Computed values

Zr4C2NO in Cmmm; r²SCAN; volume 13 A^3/atom
CrNi6Bi in P4/mmm; GGA-PBEsol; volume 12 A^3/atom
Mo4IrRhCu2 in P4/mmm, -4.5% biaxial strain in the (001) plane; GGA-PBEsol; volume 13 A^3/atom
monoclinic Pb1 Pd6 Sn1 Zn4 in C2/m; HSE; calculated E$_{gap}$ 0.0 eV
rhombohedral Pb2 Se3 in R-3c; rev-vdW-DF2; volume 31 A^3/atom
trigonal Pt3 S3 Se1 Te2 in P3m1, P3m1-type order, 17% pairs of dissimilar atoms; HSE06+D3(BJ); calculated E$_{gap}$ 0.0 eV
AuCu3 in Pmm2; WC; N(E) within ~0.2 eV of E$_F$ 0.302 states/eV per atom; mean Fermi velocity ⟨v$_F$⟩ 9.187 10⁵ m/s
orthorhombic Li2 Si1 Sr1 Te4 in I222; r²SCAN; calculated density 4.386 g/cm³; average nearest-neighbor distance ⟨d$_{NN}$⟩ 2.713 angstrom; lattice parameter a 7.479 angstrom; cell length b 7.479 angstrom; c-axis lattice parameter 8.664 angstrom; mean distance between the lithium site and the 5 closest atoms 3.108 angstrom
TaIr2 in Cmmm, -3% uniaxial strain along [100]; r²SCAN; maximum first-shell bond length around iridium 2.922 angstrom; mean transverse normal strain 1.074 %
monoclinic Ag2 Hg1 O1 Si1 Te3 in Cm; GGA-PBEsol; volume 27 A^3/atom
tetragonal Fe2 Ni4 Pd1 Pt1 in P4/mmm; r²SCAN; magnetic moment 1.3 Bohr magnetons per atom
tetragonal Co4 Ge6 V1 in I-42m; r²SCAN; volume 14 A^3/atom